Simulation summary

Formula & Space group & Theory & Binding energy of a hydrogen-like donor [meV] & Orbital radius of a hydrogen-like donor [Å] & Static permittivity that screens a point charge \\
\hline
Rb$_2$Li$_2$SiO$_4$ & P$\bar{1}$ & r²SCAN & 166.81 & 6.0 & 8.1 \\
MgCd$_2$Se$_3$ & Imm2 & r²SCAN & 29.4 & 28.2 & 8.7 \\
AlS & R3m & r²SCAN & 241.6 & 4.5 & 6.6 \\
ZnBeTe2 & P-4m2 & r2SCAN+rVV10 & 49.6 & 15.4 & 9.4 \\
CdZnTe$_2$ & I$\bar{4}$2d & r2SCAN+rVV10 & 12.9 & 53.1 & 10.5 \\
LiHoO$_2$ & P2$_1$/c & r²SCAN & 61.01 & 9.7 & 12.2 \\
ZnInPS & R3m & r²SCAN & 17.6 & 36.8 & 11.1 \\
RbAuSe & Cmcm & r2SCAN+rVV10 & 136.0 & 7.9 & 7.1 \\
rock-salt BaO & - & r²SCAN & 3.7 & 33.2 & 59.3 \\
CaGaAlSe4 & P4/nbm & r2SCAN+rVV10 & 47.1 & 14.0 & 11.0 \\
Mg$_4$Te$_3$S & Pmm2 & r2SCAN+rVV10 & 81.2 & 12.4 & 7.2 \\
Ag$_2$In$_2$GeSe$_6$ & Cc & r2SCAN+rVV10 & 18.3 & 34.1 & 11.6 \\
pyrite-type CdS2 & Pa-3 & r2SCAN+rVV10 & 58.5 & 9.9 & 12.6 \\
BaPd$_2$S$_4$ & P2$_1$/m & r2SCAN+rVV10 & 80.1 & 6.5 & 14.0 \\
MgCdSe$_2$ & Pna2$_1$ & r2SCAN+rVV10 & 42.4 & 21.4 & 7.9 \\
Ga$_4$Al$_2$O$_9$ & C2/m & r²SCAN & 54.9 & 13.0 & 10.0 \\